Relaxed structures from a DFT study of the etch step PF3(g) → F (on 1 Ni) + PF2 (on 1 O), which forms POF2, where the POF2 is held as an anion (PF3 breaking its P-F bond) on bare NiO(100)

They can include metastable forms and reference structures, such as a clean host or a free molecule. Learned potentials proposed many of the starting structures, and made any amorphous part.

A slab (F3Ni48O48P), relaxed in r2SCAN+rVV10 with the first 32 atoms held:
100
Lattice="11.7369 0 0 0 11.7369 0 0 0 22.5" pbc="T T F"
O 1.479 1.464 6
O 4.413 1.464 6
O 7.348 1.464 6
O 10.282 1.464 6
Ni 0.016 2.931 6.016
Ni 2.951 2.931 6.016
Ni 5.885 2.931 6.016
Ni 8.819 2.931 6.016
O 1.479 4.398 6
O 4.413 4.398 6
O 7.348 4.398 6
O 10.282 4.398 6
Ni 0.016 5.865 6.016
Ni 2.951 5.865 6.016
Ni 5.885 5.865 6.016
Ni 8.819 5.865 6.016
O 1.479 7.332 6
O 4.413 7.332 6
O 7.348 7.332 6
O 10.282 7.332 6
Ni 0.016 8.799 6.016
Ni 2.951 8.799 6.016
Ni 5.885 8.799 6.016
Ni 8.819 8.799 6.016
O 1.479 10.266 6
O 4.413 10.266 6
O 7.348 10.266 6
O 10.282 10.266 6
Ni 0.016 11.733 6.016
Ni 2.951 11.733 6.016
Ni 5.885 11.733 6.016
Ni 8.819 11.733 6.016
Ni 1.459 1.467 8.063
Ni 4.399 1.462 8.057
Ni 7.332 1.462 8.057
Ni 10.267 1.464 8.057
O 2.931 2.928 8.06
O 5.865 2.93 8.058
O 8.796 2.93 8.056
O 11.728 2.933 8.093
Ni 1.462 4.396 8.06
Ni 4.399 4.398 8.056
Ni 7.332 4.398 8.057
Ni 10.266 4.398 8.057
O 2.934 5.866 8.056
O 5.865 5.865 8.058
O 8.797 5.867 8.056
O 11.734 5.867 8.056
Ni 1.465 7.332 8.057
Ni 4.399 7.332 8.058
Ni 7.332 7.332 8.058
Ni 10.266 7.332 8.057
O 2.932 8.799 8.058
O 5.865 8.799 8.058
O 8.799 8.798 8.058
O 11.734 8.799 8.058
Ni 1.465 10.265 8.057
Ni 4.399 10.265 8.057
Ni 7.332 10.265 8.058
Ni 10.266 10.265 8.056
O 2.93 11.734 8.059
O 5.865 11.732 8.058
O 8.797 11.73 8.055
O 11.736 11.732 8.058
O 1.476 1.437 10.127
O 10.231 1.442 10.103
O 4.388 1.461 10.117
O 7.316 1.463 10.116
Ni 2.933 2.934 10.098
Ni 5.85 2.93 10.101
Ni 8.776 2.93 10.094
O 1.47 4.418 10.105
O 4.389 4.399 10.115
O 7.317 4.397 10.116
O 10.236 4.414 10.106
Ni 2.919 5.871 10.098
Ni 5.848 5.865 10.101
Ni 8.777 5.867 10.099
Ni 11.713 5.871 10.094
O 1.449 7.333 10.116
O 4.386 7.333 10.118
O 7.316 7.332 10.118
O 10.252 7.333 10.116
Ni 2.913 8.797 10.101
Ni 5.847 8.798 10.102
Ni 8.779 8.797 10.101
Ni 11.715 8.796 10.101
O 1.451 10.262 10.116
O 4.386 10.263 10.117
O 7.316 10.263 10.118
O 10.25 10.26 10.115
Ni 2.925 11.721 10.101
Ni 5.849 11.732 10.102
Ni 8.775 11.727 10.098
Ni 11.71 11.715 10.096
Ni 11.709 2.942 10.199
P 0.374 2.531 12.35
F 0.196 1.03 12.764
F 1.871 2.714 12.774
F 11.453 3.178 13.615
